Simulation summary

HSE06 gives Al2NbVO8 [Pmma] (ε_biax = -1.2% in the (001) plane) a volume of 11.4 A^3/atom. vdW-DF2 gives R-diniobium pentoxide a calculated E_g of 2.27 eV. Experimentally, Nb2O5 (phase not stated) has a band gap of 3.49 eV.